Calculated properties

## gas-phase dissociative electron attachment e⁻ + SiMe4 → SiMe3 + CH3⁻
r2SCAN-D4//ωB97X-D3(BJ) results
remark: not checked against measurements
reaction threshold energy from thermochemistry at 0 K: 3.75 eV

## gas-phase ion-pair formation e⁻ + nPr → C2H4⁺ + CH3⁻ + e⁻, parent molecule: propyl radical
ωB97M-V//ωB97X-D3(BJ) results
remark: not checked against measurements
reaction threshold energy from thermochemistry at 0 K: 11.20 eV

## the gas-phase dissociative ionization e⁻ + SiEt2Cl2 → SiEtCl2 + C2H5⁺ + 2 e⁻
B2GP-PLYP-D3(BJ)//ωB97X-D3(BJ) results
remark: not checked against measurements
reaction threshold energy from thermochemistry at 0 K: 11.82 eV

## gas-phase reaction e + ZrCl2(OH) → ZrCl(OH) + Cl⁺ + 2e
CCSD(T)//ωB97X-D3(BJ) results
remark: not checked against measurements; a ground state's spin is unsure
reaction threshold energy from thermochemistry at 0 K: 18.28 eV

## gas-phase ion-pair formation e⁻ + WO2Et2 → W(O)Et2⁺ (rearranged) + O⁻ + e⁻
r2SCAN-D4//ωB97X-D3(BJ) results
remark: not checked against measurements
reaction threshold energy from thermochemistry at 0 K: 12.67 eV

## gas-phase ion-pair formation e⁻ + Al(iBu) → Al⁺ + iBu⁻ + e⁻
PBE0-D3(BJ)//ωB97X-D3(BJ) results
remark: not checked against measurements
reaction threshold energy from thermochemistry at 0 K: 8.85 eV

## gas-phase dissociative electron attachment e⁻ + cyclohexanone → C6H9O⁻ (SMILES O=C1[CH]CCCC1) + H
CCSD(T)//ωB97X-D3(BJ) results
remark: not checked against measurements
reaction threshold energy from thermochemistry at 0 K: 2.35 eV

## gas-phase reaction e + CoCl(CO) → Co(CO) + Cl⁺ + 2e
CCSD(T)//ωB97X-D3(BJ) results
remark: not checked against measurements
reaction threshold energy from thermochemistry at 0 K: 17.55 eV

## gas-phase ion-pair formation e⁻ + SiF3(StBu) → SiF2(StBu)⁺ + F⁻ + e⁻
PBE0-D3(BJ)//ωB97X-D3(BJ) results
remark: not checked against measurements
reaction threshold energy from thermochemistry at 0 K: 10.57 eV

## the gas-phase ion-pair formation e⁻ + ZrS2 → ZrS⁺ + S⁻ + e⁻
PBE0-D3(BJ)//ωB97X-D3(BJ) results
remark: not checked against measurements
reaction threshold energy from thermochemistry at 0 K: 9.89 eV

## gas-phase electron-impact dissociative ionization CF3OCHF2 + e⁻ → CF3⁺ + CHF2O + 2e⁻, parent molecule: difluoromethyl trifluoromethyl ether
CCSD(T)//ωB97X-D3(BJ) results
reaction threshold energy from thermochemistry at 0 K: 13.54 eV

## gas-phase electron-impact dissociative ionization e + SnHF2 → SnF2⁺ + H + 2e
ωB97M-V//ωB97X-D3(BJ) results
remark: not checked against measurements
reaction threshold energy from thermochemistry at 0 K: 11.86 eV

## gas-phase negative ion formation via e⁻ + SFBr → SBr + F⁻
PBE0-D3(BJ)//ωB97X-D3(BJ) results
remark: not checked against measurements
reaction threshold energy from thermochemistry at 0 K: 0.13 eV

## formation of the PH3⁺/BCl3⁻ ion pair in electron collisions with free BCl3(PH3) molecules
CCSD(T)//ωB97X-D3(BJ) results
remark: not checked against measurements
reaction threshold energy from thermochemistry at 0 K: 9.52 eV

## gas-phase reaction e + SiCl2(PH3) → SiCl(PH3) + Cl⁺ + 2e
ωB97M-V//ωB97X-D3(BJ) results
remark: not checked against measurements
reaction threshold energy from thermochemistry at 0 K: 17.23 eV

## the gas-phase dissociative ionization e⁻ + Mo(NMe2)3 → Mo(NMe2)2 + NMe2⁺ + 2 e⁻
PBE0-D3(BJ)//ωB97X-D3(BJ) results
remark: not checked against measurements; a ground state's spin is unsure; the ion is taken intact, though it has a lower isomer
reaction threshold energy from thermochemistry at 0 K: 11.75 eV

## the gas-phase dissociative ionization e⁻ + Ga(OEt)2 → Ga(OEt) + OEt⁺ (rearranged) + 2 e⁻
PBE0-D3(BJ)//ωB97X-D3(BJ) results
remark: not checked against measurements
reaction threshold energy from thermochemistry at 0 K: 7.84 eV

## gas-phase reaction e + PbO2 → PbO + O⁺ + 2e
B2GP-PLYP-D3(BJ)//ωB97X-D3(BJ) results
remark: not checked against measurements
reaction threshold energy from thermochemistry at 0 K: 15.19 eV

## dissociative electron attachment to gas-phase SiCl2(OH) producing SiCl2⁻ and OH
ωB97M-V//ωB97X-D3(BJ) results
remark: not checked against measurements
reaction threshold energy from thermochemistry at 0 K: 2.32 eV

## the gas-phase ion-pair formation e⁻ + RuI2(CO)2 → RuI(CO)2⁺ + I⁻ + e⁻
PBE0-D3(BJ)//ωB97X-D3(BJ) results
remark: not checked against measurements
reaction threshold energy from thermochemistry at 0 K: 7.57 eV

## gas-phase reaction e + SiF2(NiPr2) → SiF(NiPr2) + F⁺ + 2e
PBE0-D3(BJ)//ωB97X-D3(BJ) results
remark: not checked against measurements
reaction threshold energy from thermochemistry at 0 K: 21.94 eV

## gas-phase ion-pair formation e⁻ + MoCl(OMe) → MoCl⁻ + OCH3⁺ (rearranged) + e⁻
CCSD(T)//ωB97X-D3(BJ) results
remark: not checked against measurements; a ground state's spin is unsure
reaction threshold energy from thermochemistry at 0 K: 9.58 eV

## the gas-phase dissociative ionization e⁻ + V(NH2) → V⁺ + NH2 + 2 e⁻
ωB97M-V//ωB97X-D3(BJ) results
remark: not checked against measurements
reaction threshold energy from thermochemistry at 0 K: 9.95 eV

## the gas-phase dissociative ionization e⁻ + Cu(acac)(OH2) → Cu(OH2)⁺ + acac + 2 e⁻, acac: acetylacetonato
B2GP-PLYP-D3(BJ)//ωB97X-D3(BJ) results
remark: not checked against measurements
reaction threshold energy from thermochemistry at 0 K: 10.26 eV